GGA-PBE predicts that orthorhombic Si3 Sn1 (space group Fmm2, orthorhombic) (+0.75% biaxial strain in the (010) plane) has an energy difference ΔE with respect to the unstrained lattice of 1.106 meV atom⁻¹ and a mean in-plane stress σ∥ (positive = tensile) of 0.928 GPa. DFT-LDA predicts that trigonal Cd1 O2 Zn1 (space group P3m1, trigonal) (+1.5% biaxial strain in the (0001) plane) has an energy difference ΔE with respect to the unstrained lattice of 2.606 meV atom⁻¹ and a mean in-plane stress σ∥ (positive = tensile) of 2.162 GPa. r²SCAN gives TlSe-type InGaSe2 (space group I4/mcm, tetragonal) (-0.75% biaxial strain in the (110) plane) an energy difference ΔE with respect to the unstrained lattice of 0.697 meV atom⁻¹ and a mean in-plane stress σ∥ (positive = tensile) of -0.519 GPa. GFN1-xTB (tight binding) gives alpha-Si3N4 (+1.5% biaxial strain in the (0001) plane) an energy difference ΔE with respect to the unstrained lattice of 5.557 meV atom⁻¹ and a mean in-plane stress σ∥ (positive = tensile) of 5.146 GPa. DFT-LDA predicts that monoclinic Ga3 In3 S2 Se4 (space group Cm, monoclinic) (-3% uniaxial strain along [100]) has an energy difference ΔE with respect to the unstrained lattice of 2.596 meV atom⁻¹ and a tension-positive uniaxial stress of -1.190 GPa. MACE-MPA-0 (machine-learned potential) predicts that hexagonal Fe1 Li1 O2 (space group P63mc, hexagonal) (+1.5% biaxial strain in the (0001) plane) (remark: not the ground state) has an energy difference ΔE with respect to the unstrained lattice of 4.930 meV atom⁻¹ and a mean in-plane stress σ∥ (positive = tensile) of 5.304 GPa. SCAN gives LiF2H (space group R-3m) (-1% biaxial strain in the (0001) plane) an energy difference ΔE with respect to the unstrained lattice of 0.929 meV atom⁻¹ and a mean in-plane stress σ∥ (positive = tensile) of -1.021 GPa. MACE-MPA-0 (machine-learned potential) predicts that SiO2 (space group C2/c) (+0.8% biaxial strain in the (010) plane) has an energy difference ΔE with respect to the unstrained lattice of 0.566 meV atom⁻¹ and a mean in-plane stress σ∥ (positive = tensile) of 0.707 GPa. PET-OMat-S+D3(BJ) (machine-learned potential) gives Mo4Se5Te3 (space group P3m1) (+2.4% biaxial strain in the (0001) plane) an energy difference ΔE with respect to the unstrained lattice of 14.49 meV atom⁻¹ and a mean in-plane stress σ∥ (positive = tensile) of 4.264 GPa. MACE-MPA-0 (machine-learned potential) gives tetragonal Cu1 Ni2 (space group I4/mmm, tetragonal) (+1% biaxial strain in the (001) plane) an energy difference ΔE with respect to the unstrained lattice of 1.340 meV atom⁻¹ and a mean in-plane stress σ∥ (positive = tensile) of 1.846 GPa. r²SCAN predicts that a sheet of MoSSe (+4.8% biaxial strain in its plane) has an energy difference ΔE with respect to the unstrained lattice of 62.54 meV atom⁻¹ and a mean in-plane stress (σxx + σyy)/2 (negative in compression) of 6.419 N/m. GGA-PBEsol predicts that As1 Ga1 (+3% biaxial strain in the (001) plane) has an energy difference ΔE with respect to the unstrained lattice of 13.21 meV atom⁻¹ and a mean in-plane stress σ∥ (positive = tensile) of 3.037 GPa. PET-OMat-S (machine-learned potential) gives tetragonal Hf3 Nb1 O8 (space group P-4m2, tetragonal) (+1% biaxial strain in the (001) plane) an energy difference ΔE with respect to the unstrained lattice of 3.749 meV atom⁻¹ and a mean in-plane stress σ∥ (positive = tensile) of 5.307 GPa. RPBE gives a 2D sheet of Ge1 Se1 (-3% biaxial strain in its plane) (remark: doubtful: it relaxed to a cell whose proportions differ from the given one's by over 8%) an energy difference ΔE with respect to the unstrained lattice of 11.26 meV atom⁻¹ and a mean in-plane stress (σxx + σyy)/2 (negative in compression) of -1.414 N/m. MACE-MPA-0 (machine-learned potential) predicts that AuAl2Bi2 (space group C2/c) (-0.5% uniaxial strain along [001]) has an energy difference ΔE with respect to the unstrained lattice of 0.058 meV atom⁻¹ and a tension-positive uniaxial stress of -0.150 GPa. SevenNet-l3i5 (machine-learned potential) predicts that monoclinic Ge1 O8 Si3 (space group C2/m, monoclinic) (+1% uniaxial strain along [001]) has an energy difference ΔE with respect to the unstrained lattice of 0.692 meV atom⁻¹ and a tension-positive uniaxial stress of 2.648 GPa. r2SCAN+D3(BJ) predicts that monoclinic Cl2 Se3 (space group P21/c, monoclinic) (+1.2% uniaxial strain along [100]) has an energy difference ΔE with respect to the unstrained lattice of 0.167 meV atom⁻¹ and a tension-positive uniaxial stress of 0.261 GPa. GGA-PBEsol predicts that orthorhombic Pt10 Sn3 Zn3 (space group Amm2, orthorhombic) (-1.2% biaxial strain in the (100) plane) has an energy difference ΔE with respect to the unstrained lattice of 3.317 meV atom⁻¹ and a mean in-plane stress σ∥ (positive = tensile) of -2.814 GPa. r2SCAN+D3(BJ) predicts that trigonal Cl3 K2 Na1 (space group P-3m1, trigonal) (+1.2% biaxial strain in the (0001) plane) has an energy difference ΔE with respect to the unstrained lattice of 0.510 meV atom⁻¹ and a mean in-plane stress σ∥ (positive = tensile) of 0.379 GPa. DFT-LDA predicts that tetragonal Bi1 Co1 S3 (space group P4mm, tetragonal) (-2% uniaxial strain along [001]) (remark: doubtful) has an energy difference ΔE with respect to the unstrained lattice of 1.146 meV atom⁻¹. GGA-PBEsol predicts that rhombohedral Ga1 In1 O3 (space group R3c, rhombohedral) (+1.6% biaxial strain in the (11-20) plane, other dimensions held) has an energy difference ΔE with respect to the unstrained lattice of 5.934 meV atom⁻¹ and a mean in-plane stress σ∥ (positive = tensile) of 5.631 GPa. GFN1-xTB (tight binding) predicts that monoclinic Pb3 Se2 Te1 (space group C2/c, monoclinic) (-0.8% biaxial strain in the (100) plane) has an energy difference ΔE with respect to the unstrained lattice of 0.916 meV atom⁻¹ and a mean in-plane stress σ∥ (positive = tensile) of -0.679 GPa. PET-MAD-S 1.6 (machine-learned potential) gives LT-TiPtGe (-0.5% biaxial strain in the (111) plane) an energy difference ΔE with respect to the unstrained lattice of 0.692 meV atom⁻¹ and a mean in-plane stress σ∥ (positive = tensile) of -1.367 GPa. SevenNet-0 (machine-learned potential) predicts that monoclinic BaBiO3 (space group C2/m, monoclinic) (+0.5% biaxial strain in the (001) plane) has an energy difference ΔE with respect to the unstrained lattice of 0.412 meV atom⁻¹ and a mean in-plane stress σ∥ (positive = tensile) of 0.761 GPa. PET-OMAD-S (machine-learned potential) predicts that orthorhombic Li1 O6 Rb1 Ta2 (space group Pmm2, orthorhombic) (-1% uniaxial strain along [100]) has an energy difference ΔE with respect to the unstrained lattice of 1.421 meV atom⁻¹ and a tension-positive uniaxial stress of -3.387 GPa. MACE-MPA-0 (machine-learned potential) predicts that monoclinic B1 Fe2 Sb1 (space group P21, monoclinic) (+1.5% biaxial strain in the (001) plane) has an energy difference ΔE with respect to the unstrained lattice of 2.980 meV atom⁻¹ and a mean in-plane stress σ∥ (positive = tensile) of 2.270 GPa. MACE-MPA-0 (machine-learned potential) gives monoclinic As5 In6 P1 (space group Pm, monoclinic) (+4.5% shear strain between [001] and [100]) an energy difference ΔE with respect to the unstrained lattice of 3.408 meV atom⁻¹ and a σ_shear of 0.821 GPa. MACE-MPA-0 (machine-learned potential) gives a sheet of MoVS4 (+1% uniaxial strain in its plane, at right angles to a shortest lattice vector) an energy difference ΔE with respect to the unstrained lattice of 1.018 meV atom⁻¹ and a uniaxial stress as force per unit width (positive for tension) of 1.109 N/m. PET-MAD-S 1.6 (machine-learned potential) gives a 2D sheet of Mo1 O6 W1 (+1.6% biaxial strain in its plane) an energy difference ΔE with respect to the unstrained lattice of 5.153 meV atom⁻¹ and a mean in-plane stress (σxx + σyy)/2 (negative in compression) of 2.789 N/m. GGA-PBEsol gives In3GaAs4 (space group R3m) (+1.6% biaxial strain in the (0001) plane, other dimensions held) an energy difference ΔE with respect to the unstrained lattice of 5.702 meV atom⁻¹ and a mean in-plane stress σ∥ (positive = tensile) of 2.052 GPa. GGA-PBEsol predicts that monoclinic Cd2 S3 Se3 Sn4 (space group P2/m, monoclinic) (+2% biaxial strain in the (100) plane) has an energy difference ΔE with respect to the unstrained lattice of 4.885 meV atom⁻¹ and a mean in-plane stress σ∥ (positive = tensile) of 1.689 GPa. CHGNet 0.3.0+D3(BJ) (machine-learned potential) gives monoclinic Li1 Nb1 O3 (space group C2/m, monoclinic) (-0.75% biaxial strain in the (010) plane) an energy difference ΔE with respect to the unstrained lattice of 0.274 meV atom⁻¹ and a mean in-plane stress σ∥ (positive = tensile) of -0.554 GPa.